Relaxed structures from a DFT study of Ta substituting for Si at the coincidence interface of Si-terminated CoSi2(111) with N-terminated WC-type TaN(0001)

They can include metastable forms and reference structures, such as a clean host or a free molecule. Learned potentials proposed many of the starting structures, and made any amorphous part.

A periodic cell (Co35N48Si69Ta37), relaxed in r2SCAN with the first 45 atoms held:
189
Lattice="9.3964 3.255 0 -7.5171 6.51 0 -0.7754 0.2275 25.0582" pbc="T T T"
Ta 1.243 6.477 20.294
Ta -1.62 7.061 20.345
Ta -4.402 7.584 20.32
Ta 0.317 9.251 20.282
Ta 0.34 1.654 20.4
Ta -2.516 2.176 20.389
Ta 5.021 3.206 20.403
Ta 2.19 3.766 20.399
Ta -0.641 4.386 20.411
Ta -3.502 4.877 20.402
Ta -6.312 5.417 20.385
Ta 4.037 5.917 20.4
N -1.221 1.073 21.616
N 5.325 4.849 21.649
N 1.466 8.096 21.562
N -2.223 3.815 21.657
N -5.101 4.271 21.656
N -0.349 6.086 21.668
N -5.903 7.038 21.727
N -1.121 8.677 21.718
N 3.455 2.626 21.77
N 0.604 3.313 21.799
N 2.375 5.402 21.755
N -3.159 6.54 21.75
Si 0.085 7.573 22.545
Si -4.241 7.507 22.83
Si 1.646 4.193 22.98
Si -0.588 0.895 23.198
Si -2.207 4.074 23.346
Si 5.314 4.475 23.313
Si 3.679 7.435 23.266
Co -2.213 6.383 23.612
Co -6.064 6.495 23.664
Co 6.92 2.899 23.793
Co 3.489 3.047 23.754
Co 1.75 6.306 23.801
Co -0.223 3.015 23.899
Co -4.011 3.235 24.411
Si -0.274 5.268 24.539
Si -4.089 5.486 24.519
Si 1.522 8.485 24.531
Si -2.158 1.924 24.7
Si 1.625 2.029 24.684
Si 3.479 5.184 24.723
Si -2.314 8.387 24.719
Si -1.393 6.021 0.982
Si 2.333 6.042 1.028
Si -5.221 6.06 0.987
Si 0.398 9.248 1.044
Si 0.461 2.771 1.105
Si 4.194 2.783 1.091
Si 6.048 5.918 1.453
Co -3.305 4.905 1.687
Co 0.448 4.953 1.774
Co 2.313 8.217 1.757
Co -1.42 1.631 1.894
Co 2.336 1.665 1.863
Co 4.144 4.909 1.932
Co -1.475 8.156 1.865
Si 0.465 0.585 2.644
Si -1.407 3.854 2.612
Si -3.336 7.057 2.614
Si 0.444 7.111 2.564
Si 4.16 7.14 2.61
Si 2.273 3.83 2.654
Si 6.061 3.781 2.697
Si -3.324 4.91 4.069
Si 0.428 4.917 4.103
Si 2.319 8.204 4.1
Si -1.467 1.633 4.19
Si 2.291 1.666 4.16
Si 4.155 4.91 4.208
Si -1.479 8.176 4.16
Co 0.447 7.107 4.83
Co -1.45 3.807 4.891
Co -3.367 7.071 4.898
Co 4.201 7.118 4.887
Co 0.424 0.589 4.958
Co 2.269 3.818 4.955
Co 6.026 3.828 4.981
Si -1.439 6.01 5.522
Si 2.309 6.024 5.623
Si 4.151 2.738 5.728
Si -5.241 6.003 5.723
Si 6.053 6 5.71
Si 0.412 9.26 5.667
Si 0.413 2.735 5.761
Si 0.452 7.142 7.104
Si 0.389 0.59 7.249
Si -1.452 3.776 7.157
Si 2.288 3.791 7.229
Si -3.424 7.142 7.169
Si 4.158 7.078 7.161
Si 6.003 3.829 7.263
Co -1.456 6.064 7.753
Co 2.328 6.006 7.909
Co 0.389 9.25 7.973
Co 4.107 2.719 8.097
Co -3.358 2.767 8.079
Co -5.286 5.983 8.105
Co 0.387 2.75 8.192
Si -3.283 4.986 8.318
Si 0.406 5.018 8.399
Si -1.512 8.142 8.742
Si -1.501 1.594 8.835
Si 4.128 4.888 8.796
Si 2.203 8.099 8.798
Si 2.274 1.614 8.929
Si -1.576 5.908 10.029
Si 2.184 5.859 10.174
Si 0.298 9.133 10.189
Si 6.043 5.712 10.324
Si 4.102 2.626 10.412
Co -3.511 4.722 10.423
Si -5.506 5.911 10.361
Si 0.378 2.314 10.477
Co 0.2 4.525 10.487
Co 4.1 4.924 11.116
Co -1.476 8.004 11.074
Co -1.55 1.371 11.198
Co 1.93 7.909 11.175
Co 2.314 1.367 11.468
Si -1.72 3.748 11.556
Si -3.309 6.649 11.589
Si 4.139 7.128 11.626
Si 0.146 6.435 11.657
Si 5.942 3.649 11.979
Ta 2.019 3.836 12.012
Si -7.447 6.612 12.268
N -1.292 8.754 13.103
N -1.198 1.053 13.158
N -2.124 3.812 13.236
N 5.294 4.773 13.184
N -6.036 7.077 13.185
N 1.608 8.252 13.151
N 3.289 2.717 13.277
N -5.03 4.286 13.274
N 2.46 5.324 13.334
N -0.281 6.017 13.274
N -3.149 6.476 13.277
N 0.662 3.289 13.391
Ta -2.513 2.156 14.492
Ta -3.45 4.858 14.526
Ta 4.071 5.919 14.545
Ta 1.278 6.55 14.534
Ta -1.581 7.079 14.51
Ta -4.429 7.576 14.537
Ta 0.282 9.217 14.512
Ta 0.292 1.663 14.599
Ta 4.942 3.206 14.551
Ta -0.631 4.371 14.568
Ta -6.247 5.41 14.558
Ta 2.171 3.786 14.709
N -1.279 1.09 16.016
N -2.205 3.787 16.012
N -5.019 4.316 16.02
N 5.313 4.863 16.016
N -0.319 5.984 16.01
N -3.15 6.499 16.002
N -5.972 7.051 16.036
N 1.559 8.146 16.011
N -1.275 8.677 16.005
N 3.432 2.681 16.073
N 0.595 3.257 16.097
N 2.506 5.439 16.067
Ta 1.238 6.511 17.442
Ta -1.587 7.048 17.435
Ta 0.296 9.225 17.427
Ta 0.292 1.627 17.483
Ta -2.523 2.17 17.456
Ta 5 3.249 17.466
Ta 2.178 3.792 17.515
Ta -0.653 4.343 17.479
Ta -3.463 4.87 17.458
Ta -6.277 5.416 17.454
Ta 4.065 5.958 17.474
Ta -4.402 7.578 17.456
N 1.552 8.135 18.846
N -1.261 1.104 18.884
N 3.443 2.703 18.908
N 0.606 3.267 18.93
N -2.215 3.806 18.919
N -5.041 4.327 18.911
N 5.315 4.865 18.915
N 2.495 5.409 18.898
N -0.342 5.976 18.872
N -3.155 6.492 18.883
N -5.977 7.041 18.9
N -1.267 8.673 18.867

A periodic cell (Co35N48Si69Ta37), relaxed in r2SCAN with the first 45 atoms held:
189
Lattice="9.3964 3.255 0 -7.5171 6.51 0 -0.7754 0.2275 25.0582" pbc="T T T"
Ta 1.243 6.477 20.294
Ta -1.62 7.061 20.345
Ta -4.402 7.584 20.32
Ta 0.317 9.251 20.282
Ta 0.34 1.654 20.4
Ta -2.516 2.176 20.389
Ta 5.021 3.206 20.403
Ta 2.19 3.766 20.399
Ta -0.641 4.386 20.411
Ta -3.502 4.877 20.402
Ta -6.312 5.417 20.385
Ta 4.037 5.917 20.4
N -1.221 1.073 21.616
N 5.325 4.849 21.649
N 1.466 8.096 21.562
N -2.223 3.815 21.657
N -5.101 4.271 21.656
N -0.349 6.086 21.668
N -5.903 7.038 21.727
N -1.121 8.677 21.718
N 3.455 2.626 21.77
N 0.604 3.313 21.799
N 2.375 5.402 21.755
N -3.159 6.54 21.75
Si 0.085 7.573 22.545
Si -4.241 7.507 22.83
Si 1.646 4.193 22.98
Si -0.588 0.895 23.198
Si -2.207 4.074 23.346
Si 5.314 4.475 23.313
Si 3.679 7.435 23.266
Co -2.213 6.383 23.612
Co -6.064 6.495 23.664
Co 6.92 2.899 23.793
Co 3.489 3.047 23.754
Co 1.75 6.306 23.801
Co -0.223 3.015 23.899
Co -4.011 3.235 24.411
Si -0.274 5.268 24.539
Si -4.089 5.486 24.519
Si 1.522 8.485 24.531
Si -2.158 1.924 24.7
Si 1.625 2.029 24.684
Si 3.479 5.184 24.723
Si -2.314 8.387 24.719
Si -5.197 6.05 0.989
Si -1.367 6.008 0.979
Si 2.361 6.03 1.03
Si 0.428 9.235 1.041
Si 0.491 2.756 1.105
Si 4.222 2.773 1.09
Si 6.102 5.902 1.45
Co -3.273 4.889 1.684
Co 0.482 4.939 1.773
Co 2.342 8.201 1.756
Co -1.373 1.61 1.895
Co 2.374 1.655 1.858
Co 4.187 4.902 1.923
Co -1.44 8.139 1.862
Si 0.514 0.567 2.642
Si -1.363 3.838 2.607
Si 2.319 3.819 2.645
Si -3.296 7.039 2.612
Si 0.479 7.094 2.571
Si 4.201 7.126 2.609
Si 6.105 3.763 2.678
Si -3.259 4.881 4.067
Si 0.502 4.891 4.101
Si 2.38 8.176 4.097
Si -1.381 1.605 4.183
Si 2.371 1.646 4.151
Si 4.233 4.898 4.199
Si -1.403 8.141 4.155
Co 0.522 7.068 4.845
Co 0.519 0.557 4.95
Co -1.368 3.779 4.883
Co 2.361 3.804 4.945
Co 6.109 3.802 4.948
Co -3.293 7.038 4.894
Co 4.255 7.099 4.889
Si -1.364 5.975 5.534
Si 0.496 9.227 5.639
Si 0.516 2.708 5.726
Si 4.244 2.708 5.705
Si -5.149 5.971 5.743
Si 2.385 5.993 5.664
Si 6.123 5.98 5.664
Si -1.326 3.732 7.143
Si -3.259 7.082 7.148
Si 0.558 7.096 7.131
Si 0.526 0.537 7.224
Si 2.417 3.79 7.209
Si 6.119 3.788 7.219
Si 4.227 7.044 7.166
Co -1.321 5.989 7.78
Co 0.517 9.24 7.923
Co -3.29 2.715 7.997
Co 2.41 5.968 7.989
Co 0.565 2.7 8.138
Co 4.264 2.687 8.067
Co -5.149 5.934 8.171
Si -3.156 4.912 8.316
Si 0.518 4.926 8.521
Si -1.384 1.632 8.684
Si 2.479 1.585 8.742
Si -1.35 8.105 8.694
Si 4.218 4.839 8.827
Si 2.299 8.076 8.82
Si -1.466 5.833 10.02
Si 0.444 9.283 10.123
Si 6.055 5.817 10.235
Si 2.27 5.769 10.275
Si 0.862 2.21 10.391
Si 4.311 2.639 10.406
Co -3.538 4.846 10.418
Si -5.456 6.021 10.434
Co 0.263 4.317 10.642
Co -1.225 1.733 10.927
Co -1.235 7.953 10.988
Co 4.217 4.896 11.208
Co 1.896 7.896 11.176
Si -1.832 3.864 11.588
Si -3.141 6.717 11.568
Si 4.124 7.146 11.616
Co 2.534 1.483 11.669
Si 0.224 6.308 11.691
Ta 6.351 3.751 12.078
Si 1.976 3.856 12.215
Si -7.439 6.615 12.22
N -1.238 1.073 13.07
N 3.228 2.731 13.212
N 5.184 4.873 13.178
N -6.066 7.099 13.181
N 1.588 8.258 13.175
N -1.299 8.619 13.157
N -2.186 3.814 13.264
N -5.056 4.298 13.275
N 2.407 5.286 13.297
N -0.304 5.988 13.291
N -3.137 6.485 13.264
N 0.657 3.318 13.358
Ta -2.535 2.176 14.527
Ta 4.925 3.219 14.528
Ta -3.484 4.873 14.532
Ta 4.028 5.931 14.547
Ta 1.26 6.554 14.528
Ta -1.591 7.071 14.534
Ta -4.451 7.591 14.522
Ta 0.274 9.222 14.531
Ta 0.27 1.681 14.577
Ta -0.644 4.358 14.567
Ta -6.269 5.423 14.558
Ta 2.158 3.783 14.716
N -1.293 1.098 16.024
N -2.226 3.794 16.015
N -5.039 4.327 16.022
N 5.293 4.868 16.019
N -0.326 5.978 16.015
N -3.167 6.507 16.001
N -5.986 7.066 16.026
N 1.546 8.15 16.01
N -1.288 8.689 16.008
N 3.422 2.685 16.062
N 0.585 3.26 16.091
N 2.486 5.436 16.066
Ta 1.228 6.513 17.443
Ta -1.596 7.051 17.439
Ta 0.287 9.23 17.431
Ta 0.281 1.631 17.48
Ta -2.536 2.175 17.463
Ta 4.989 3.252 17.464
Ta 2.169 3.795 17.513
Ta -0.662 4.345 17.481
Ta -3.476 4.876 17.461
Ta -6.287 5.424 17.455
Ta 4.053 5.963 17.475
Ta -4.412 7.583 17.453
N 1.547 8.137 18.847
N -1.266 1.106 18.885
N 3.439 2.704 18.907
N 0.601 3.268 18.929
N -2.222 3.809 18.92
N -5.047 4.33 18.911
N 5.308 4.867 18.916
N 2.49 5.41 18.898
N -0.347 5.977 18.874
N -3.161 6.495 18.883
N -5.982 7.045 18.898
N -1.273 8.677 18.868

A periodic cell (Co35N48Si69Ta37), relaxed in r2SCAN with the first 45 atoms held:
189
Lattice="9.3964 3.255 0 -7.5171 6.51 0 -0.7754 0.2275 25.0582" pbc="T T T"
Ta 1.243 6.477 20.294
Ta -1.62 7.061 20.345
Ta -4.402 7.584 20.32
Ta 0.317 9.251 20.282
Ta 0.34 1.654 20.4
Ta -2.516 2.176 20.389
Ta 5.021 3.206 20.403
Ta 2.19 3.766 20.399
Ta -0.641 4.386 20.411
Ta -3.502 4.877 20.402
Ta -6.312 5.417 20.385
Ta 4.037 5.917 20.4
N -1.221 1.073 21.616
N 5.325 4.849 21.649
N 1.466 8.096 21.562
N -2.223 3.815 21.657
N -5.101 4.271 21.656
N -0.349 6.086 21.668
N -5.903 7.038 21.727
N -1.121 8.677 21.718
N 3.455 2.626 21.77
N 0.604 3.313 21.799
N 2.375 5.402 21.755
N -3.159 6.54 21.75
Si 0.085 7.573 22.545
Si -4.241 7.507 22.83
Si 1.646 4.193 22.98
Si -0.588 0.895 23.198
Si -2.207 4.074 23.346
Si 5.314 4.475 23.313
Si 3.679 7.435 23.266
Co -2.213 6.383 23.612
Co -6.064 6.495 23.664
Co 6.92 2.899 23.793
Co 3.489 3.047 23.754
Co 1.75 6.306 23.801
Co -0.223 3.015 23.899
Co -4.011 3.235 24.411
Si -0.274 5.268 24.539
Si -4.089 5.486 24.519
Si 1.522 8.485 24.531
Si -2.158 1.924 24.7
Si 1.625 2.029 24.684
Si 3.479 5.184 24.723
Si -2.314 8.387 24.719
Si -1.394 6.019 0.983
Si 2.329 6.036 1.03
Si -5.223 6.056 0.988
Si 0.398 9.246 1.046
Si 0.459 2.767 1.107
Si 4.193 2.78 1.092
Si 6.044 5.917 1.454
Co -3.306 4.904 1.691
Co 0.443 4.947 1.779
Co 2.311 8.211 1.758
Co -1.423 1.629 1.896
Co 2.335 1.66 1.862
Co 4.139 4.905 1.934
Co -1.475 8.153 1.867
Si 0.462 0.58 2.642
Si -1.413 3.849 2.625
Si -3.335 7.054 2.619
Si 0.442 7.105 2.57
Si 4.158 7.136 2.614
Si 2.27 3.824 2.659
Si 6.057 3.778 2.698
Si -3.33 4.905 4.079
Si 0.422 4.901 4.111
Si 2.311 8.196 4.101
Si -1.471 1.626 4.193
Si 2.29 1.655 4.158
Si 4.147 4.905 4.211
Si -1.475 8.171 4.165
Co 0.447 7.09 4.838
Co -1.46 3.794 4.914
Co -3.364 7.07 4.904
Co 4.188 7.116 4.893
Co 0.42 0.58 4.955
Co 2.266 3.8 4.96
Co 6.02 3.828 4.982
Si -1.441 6.003 5.533
Si 2.304 6.005 5.635
Si 4.153 2.733 5.739
Si -5.24 6.003 5.724
Si 6.034 5.995 5.728
Si 0.406 9.247 5.661
Si 0.408 2.721 5.768
Si 0.462 7.109 7.118
Si -1.465 3.743 7.186
Si 2.28 3.758 7.23
Si -3.402 7.138 7.175
Si 4.127 7.085 7.164
Si 0.383 0.573 7.25
Si 6.001 3.827 7.263
Co -1.444 6.036 7.766
Co 2.334 5.949 7.929
Co 0.384 9.239 7.952
Co 4.124 2.721 8.127
Co -5.276 5.986 8.103
Co 5.97 6.019 8.111
Co 0.387 2.714 8.211
Si -3.279 4.981 8.319
Si 0.398 4.971 8.451
Si -1.496 8.114 8.744
Si -1.551 1.6 8.813
Si 2.209 8.065 8.772
Si 2.293 1.626 8.901
Si 4.104 4.851 8.878
Si -1.548 5.847 10.042
Si 2.182 5.74 10.212
Si 0.309 9.134 10.17
Si -5.471 5.983 10.339
Si 4.128 2.634 10.423
Co -3.545 4.75 10.423
Si 5.895 5.74 10.372
Si 0.408 2.295 10.473
Co 0.266 4.485 10.56
Co -1.659 1.457 11.116
Co 1.961 7.786 11.082
Co -1.46 7.97 11.059
Co 4.004 4.919 11.436
Co 2.402 1.509 11.543
Si -1.771 3.756 11.56
Si -3.281 6.655 11.597
Si 4.124 7.169 11.629
Si 0.162 6.413 11.662
Si 5.939 3.629 11.959
Si 1.845 3.82 12.165
Ta -7.4 6.654 12.203
N 1.604 8.15 13.143
N -1.285 8.758 13.094
N -1.299 1.145 13.18
N 3.255 2.703 13.238
N -2.151 3.825 13.247
N 5.267 4.775 13.152
N 2.463 5.245 13.198
N -5.024 4.31 13.279
N -0.291 6 13.268
N -3.143 6.476 13.287
N -5.887 7.136 13.276
N 0.654 3.296 13.377
Ta -2.533 2.167 14.507
Ta 4.943 3.215 14.532
Ta -3.456 4.863 14.535
Ta 4.054 5.912 14.513
Ta 1.279 6.53 14.505
Ta -1.57 7.08 14.51
Ta 0.285 9.223 14.502
Ta 0.294 1.672 14.605
Ta -0.63 4.364 14.562
Ta -6.251 5.406 14.563
Ta -4.398 7.598 14.568
Ta 2.176 3.782 14.694
N -1.28 1.09 16.018
N -2.207 3.79 16.017
N -5.024 4.317 16.015
N 5.3 4.866 16.01
N 2.507 5.433 16.045
N -0.318 5.982 16.003
N -3.136 6.497 16.014
N -5.973 7.055 16.049
N 1.561 8.143 15.999
N -1.271 8.682 15.996
N 3.434 2.693 16.072
N 0.6 3.261 16.092
Ta 1.239 6.511 17.431
Ta -1.582 7.049 17.434
Ta 0.296 9.226 17.422
Ta 0.291 1.63 17.485
Ta -2.526 2.171 17.457
Ta 5.001 3.252 17.462
Ta 2.179 3.795 17.507
Ta -0.653 4.344 17.477
Ta -3.463 4.872 17.462
Ta -6.277 5.417 17.456
Ta 4.062 5.959 17.466
Ta -4.4 7.581 17.462
N 1.551 8.134 18.843
N -1.261 1.104 18.884
N 3.445 2.706 18.908
N 0.607 3.269 18.928
N -2.215 3.807 18.919
N -5.042 4.327 18.91
N 5.313 4.866 18.914
N 2.495 5.41 18.894
N -0.339 5.976 18.871
N -3.153 6.493 18.884
N -5.977 7.042 18.9
N -1.266 8.675 18.866

A periodic cell (Co35N48Si69Ta37), relaxed in r2SCAN with the first 45 atoms held:
189
Lattice="9.3964 3.255 0 -7.5171 6.51 0 -0.7754 0.2275 25.0582" pbc="T T T"
Ta 1.243 6.477 20.294
Ta -1.62 7.061 20.345
Ta -4.402 7.584 20.32
Ta 0.317 9.251 20.282
Ta 0.34 1.654 20.4
Ta -2.516 2.176 20.389
Ta 5.021 3.206 20.403
Ta 2.19 3.766 20.399
Ta -0.641 4.386 20.411
Ta -3.502 4.877 20.402
Ta -6.312 5.417 20.385
Ta 4.037 5.917 20.4
N -1.221 1.073 21.616
N 5.325 4.849 21.649
N 1.466 8.096 21.562
N -2.223 3.815 21.657
N -5.101 4.271 21.656
N -0.349 6.086 21.668
N -5.903 7.038 21.727
N -1.121 8.677 21.718
N 3.455 2.626 21.77
N 0.604 3.313 21.799
N 2.375 5.402 21.755
N -3.159 6.54 21.75
Si 0.085 7.573 22.545
Si -4.241 7.507 22.83
Si 1.646 4.193 22.98
Si -0.588 0.895 23.198
Si -2.207 4.074 23.346
Si 5.314 4.475 23.313
Si 3.679 7.435 23.266
Co -2.213 6.383 23.612
Co -6.064 6.495 23.664
Co 6.92 2.899 23.793
Co 3.489 3.047 23.754
Co 1.75 6.306 23.801
Co -0.223 3.015 23.899
Co -4.011 3.235 24.411
Si -0.274 5.268 24.539
Si -4.089 5.486 24.519
Si 1.522 8.485 24.531
Si -2.158 1.924 24.7
Si 1.625 2.029 24.684
Si 3.479 5.184 24.723
Si -2.314 8.387 24.719
Si -5.237 6.103 0.994
Si -1.412 6.062 0.993
Si 2.316 6.088 1.03
Si 0.445 2.825 1.103
Si 4.184 2.825 1.094
Si 7.901 2.785 1.05
Si 6.012 5.993 1.464
Co -3.329 4.972 1.716
Co 0.427 5.006 1.786
Co 2.292 8.266 1.765
Co -1.449 1.701 1.884
Co 2.319 1.722 1.865
Co 4.121 4.961 1.937
Co -1.485 8.209 1.874
Si 0.44 0.651 2.631
Si -1.435 3.922 2.632
Si -3.352 7.131 2.629
Si 0.427 7.165 2.588
Si 4.132 7.199 2.643
Si 6.042 3.85 2.693
Si 2.247 3.895 2.661
Si -3.372 5.022 4.105
Si 0.383 5.027 4.121
Si 2.278 8.294 4.11
Si -1.494 1.75 4.186
Si 2.259 1.781 4.168
Si 4.11 5.038 4.218
Si -1.498 8.291 4.177
Co 0.393 0.686 4.935
Co -1.5 3.922 4.918
Co -3.385 7.204 4.91
Co 0.412 7.214 4.868
Co 4.144 7.231 4.933
Co 2.222 3.947 4.96
Co 5.995 3.968 4.973
Si -1.474 6.122 5.573
Si 0.371 2.848 5.744
Si 4.11 2.887 5.71
Si 7.894 2.871 5.663
Si -5.26 6.139 5.725
Si 2.254 6.132 5.713
Si -3.392 2.883 5.753
Si 0.363 0.709 7.233
Si -1.473 3.925 7.199
Si 2.177 3.998 7.238
Si 5.956 4.029 7.248
Si 4.065 7.248 7.208
Si -3.423 7.333 7.18
Si 0.41 7.277 7.165
Co -1.455 6.197 7.816
Co 7.844 2.93 7.951
Co 0.352 2.849 8.115
Co 4.049 2.975 8.054
Co -5.264 6.17 8.09
Co 2.211 6.169 8.055
Co -3.465 2.942 8.151
Si -3.291 5.164 8.315
Si -1.568 8.328 8.664
Si -1.561 1.801 8.832
Si 0.322 5.061 8.762
Si 4.016 5.127 8.843
Si 2.188 8.342 8.785
Si 2.235 1.841 8.903
Si -1.612 6.145 10.089
Si 0.223 9.347 10.165
Si 3.987 3.14 10.295
Si -5.451 6.278 10.344
Si 0.318 2.818 10.426
Co -3.587 4.885 10.398
Si 5.863 5.902 10.396
Si 2.077 6.156 10.366
Co -1.854 8.324 10.915
Co 0.122 5.047 11.028
Co 2.108 8.407 11.084
Co -1.605 1.645 11.154
Co 2.56 1.89 11.403
Co 3.917 5.136 11.527
Si -1.836 3.954 11.571
Si -3.379 6.75 11.623
Si 4.092 7.389 11.606
Si 5.958 3.82 11.873
Si 0.302 0.715 11.991
Si 1.77 3.944 12.14
Ta 0.064 7.378 12.057
N -1.277 8.703 13.018
N -1.159 1.054 13.137
N 1.602 8.113 13.136
N 5.284 4.762 13.165
N 2.514 5.244 13.19
N -0.28 5.838 13.2
N 3.316 2.647 13.287
N -2.158 3.816 13.259
N -5.024 4.314 13.281
N -3.152 6.457 13.286
N -6.052 7.077 13.27
N 0.681 3.26 13.375
Ta -2.5 2.141 14.492
Ta 4.973 3.181 14.526
Ta -3.455 4.834 14.542
Ta -6.285 5.389 14.528
Ta 4.073 5.893 14.517
Ta 1.288 6.466 14.526
Ta -1.583 7.028 14.528
Ta -4.413 7.565 14.538
Ta 0.307 9.208 14.484
Ta 0.299 1.645 14.613
Ta -0.619 4.328 14.575
Ta 2.208 3.753 14.683
N -1.278 1.07 16.008
N -2.205 3.765 16.018
N -5.026 4.301 16.006
N 5.316 4.848 16
N 2.52 5.407 16.047
N -0.314 5.952 16.02
N -3.142 6.478 16.009
N -5.972 7.033 16.036
N 1.553 8.116 15.992
N -1.261 8.651 16
N 3.449 2.667 16.059
N 0.616 3.242 16.094
Ta -6.277 5.402 17.446
Ta 1.244 6.492 17.436
Ta -1.581 7.032 17.438
Ta 0.3 9.209 17.418
Ta 0.297 1.614 17.483
Ta -2.522 2.155 17.454
Ta 5.008 3.234 17.458
Ta 2.187 3.778 17.504
Ta -0.647 4.326 17.48
Ta -3.464 4.854 17.461
Ta 4.068 5.945 17.465
Ta -4.398 7.565 17.456
N 1.553 8.126 18.842
N -1.259 1.095 18.881
N 3.449 2.696 18.905
N 0.612 3.26 18.927
N -2.214 3.799 18.918
N -5.043 4.319 18.909
N 5.316 4.857 18.912
N 2.498 5.4 18.893
N -0.338 5.967 18.872
N -3.153 6.484 18.883
N -5.975 7.032 18.897
N -1.262 8.665 18.864

A periodic cell (Co35N48Si69Ta37), relaxed in r2SCAN with the first 45 atoms held:
189
Lattice="9.3964 3.255 0 -7.5171 6.51 0 -0.7754 0.2275 25.0582" pbc="T T T"
Ta 1.243 6.477 20.294
Ta -1.62 7.061 20.345
Ta -4.402 7.584 20.32
Ta 0.317 9.251 20.282
Ta 0.34 1.654 20.4
Ta -2.516 2.176 20.389
Ta 5.021 3.206 20.403
Ta 2.19 3.766 20.399
Ta -0.641 4.386 20.411
Ta -3.502 4.877 20.402
Ta -6.312 5.417 20.385
Ta 4.037 5.917 20.4
N -1.221 1.073 21.616
N 5.325 4.849 21.649
N 1.466 8.096 21.562
N -2.223 3.815 21.657
N -5.101 4.271 21.656
N -0.349 6.086 21.668
N -5.903 7.038 21.727
N -1.121 8.677 21.718
N 3.455 2.626 21.77
N 0.604 3.313 21.799
N 2.375 5.402 21.755
N -3.159 6.54 21.75
Si 0.085 7.573 22.545
Si -4.241 7.507 22.83
Si 1.646 4.193 22.98
Si -0.588 0.895 23.198
Si -2.207 4.074 23.346
Si 5.314 4.475 23.313
Si 3.679 7.435 23.266
Co -2.213 6.383 23.612
Co -6.064 6.495 23.664
Co 6.92 2.899 23.793
Co 3.489 3.047 23.754
Co 1.75 6.306 23.801
Co -0.223 3.015 23.899
Co -4.011 3.235 24.411
Si -0.274 5.268 24.539
Si -4.089 5.486 24.519
Si 1.522 8.485 24.531
Si -2.158 1.924 24.7
Si 1.625 2.029 24.684
Si 3.479 5.184 24.723
Si -2.314 8.387 24.719
Si -5.255 6.034 0.981
Si -1.424 5.999 0.977
Si 2.296 6.015 1.023
Si 0.357 9.227 1.045
Si 0.429 2.741 1.107
Si 4.16 2.757 1.09
Si 5.987 5.885 1.445
Co -3.342 4.876 1.679
Co 2.266 8.189 1.745
Co 0.408 4.923 1.77
Co -1.472 1.61 1.887
Co 2.298 1.628 1.861
Co 4.088 4.875 1.929
Co -1.522 8.122 1.866
Si 0.408 0.548 2.625
Si -1.459 3.825 2.602
Si -3.386 7.016 2.626
Si 0.395 7.075 2.55
Si 4.108 7.113 2.577
Si 6.004 3.743 2.689
Si 2.22 3.787 2.656
Si 0.339 4.845 4.098
Si -3.404 4.853 4.065
Si 2.218 8.135 4.082
Si -1.57 1.57 4.184
Si 2.202 1.584 4.156
Si 4.057 4.816 4.198
Si -1.583 8.101 4.159
Co 0.328 7.032 4.815
Co 4.106 7.034 4.839
Co 0.313 0.515 4.93
Co -1.537 3.747 4.883
Co -3.46 7.003 4.924
Co 2.173 3.721 4.952
Co 5.918 3.743 4.969
Si 2.201 5.954 5.535
Si -1.553 5.928 5.582
Si 0.308 9.175 5.647
Si -5.344 5.925 5.674
Si 5.962 5.933 5.658
Si 0.297 2.649 5.756
Si 4.042 2.643 5.758
Si 0.238 7.023 7.086
Si 4.044 6.994 7.105
Si 0.237 0.487 7.226
Si -1.597 3.692 7.159
Si 2.13 3.664 7.213
Si 5.883 3.689 7.228
Si -3.557 7.013 7.219
Co 2.122 5.932 7.774
Co -1.631 5.916 7.856
Co 0.225 9.132 7.948
Co -5.449 5.854 7.996
Co 5.938 5.889 7.988
Co 0.261 2.628 8.185
Co 3.961 2.634 8.197
Si 0.253 4.869 8.439
Si -3.504 4.837 8.497
Si 3.987 4.887 8.467
Si 2.063 8.001 8.727
Si -1.651 1.48 8.819
Si -1.628 7.988 8.773
Si 2.111 1.414 8.91
Si 2.025 5.739 10.019
Si -1.619 5.633 10.116
Si 0.187 9.022 10.157
Si -5.553 5.524 10.309
Si 5.794 5.501 10.263
Si 0.215 2.1 10.424
Si 4.03 2.105 10.436
Co 0.313 4.307 10.557
Co 3.762 4.275 10.556
Co -3.551 4.476 10.633
Co -1.451 7.796 11.135
Co 1.817 7.768 11.125
Co 7.667 4.479 11.204
Co 2.086 1.052 11.26
Si -1.714 3.524 11.574
Si 0.16 6.249 11.647
Si -3.429 6.48 11.609
Ta 3.796 6.387 11.907
Si 5.628 3.637 11.964
Si 2.212 3.748 12.213
Si -7.446 6.554 12.212
N -1.173 1.024 13.127
N 1.641 8.235 13.12
N -1.325 8.778 13.106
N -2.103 3.789 13.241
N 5.311 4.883 13.24
N -6.002 7.05 13.152
N 3.338 2.801 13.312
N 0.768 3.329 13.287
N -4.952 4.307 13.32
N 2.549 5.38 13.274
N -0.238 5.99 13.285
N -3.15 6.489 13.281
Ta 0.333 1.68 14.529
Ta -2.471 2.163 14.513
Ta -0.58 4.365 14.536
Ta 1.289 6.569 14.547
Ta -1.56 7.099 14.492
Ta -4.407 7.614 14.519
Ta 0.296 9.225 14.497
Ta 4.972 3.252 14.573
Ta -3.413 4.868 14.555
Ta -6.222 5.424 14.552
Ta 4.107 5.946 14.644
Ta 2.201 3.838 14.721
N -1.248 1.098 16.002
N -2.175 3.792 16.015
N -0.302 5.991 15.999
N -3.129 6.52 15.997
N -5.951 7.068 16.016
N 1.575 8.162 16.005
N -1.261 8.688 16
N 3.444 2.707 16.073
N 0.623 3.269 16.074
N -4.993 4.346 16.054
N 5.346 4.875 16.052
N 2.518 5.46 16.089
Ta 1.248 6.524 17.445
Ta -1.573 7.056 17.43
Ta 0.311 9.236 17.421
Ta 0.308 1.636 17.465
Ta -2.501 2.179 17.464
Ta 5.014 3.256 17.477
Ta 2.189 3.802 17.516
Ta -0.635 4.35 17.47
Ta -3.444 4.883 17.467
Ta -6.265 5.433 17.457
Ta 4.08 5.971 17.506
Ta -4.389 7.59 17.45
N 1.56 8.143 18.846
N -1.246 1.107 18.881
N 3.449 2.707 18.91
N 0.613 3.27 18.925
N -2.203 3.811 18.92
N -5.034 4.338 18.918
N 5.326 4.868 18.923
N 2.499 5.415 18.904
N -0.336 5.979 18.869
N -3.148 6.5 18.882
N -5.97 7.05 18.896
N -1.258 8.676 18.867
